According to RPBE, Ta₂Be (I4/mcm) (remark: not checked against measurements) has a (ħω_p,a)² of 15.0 eV² and a (ħω_p,c)² of 22.3 eV².
According to PBE0-D3(BJ)//ωB97X-D3(BJ), the gas-phase dissociative ionization e⁻ + i-C4H10 → iPr + CH3⁺ + 2 e⁻ (parent molecule: isobutane) has a thermochemical threshold at 0 K of 13.54 eV.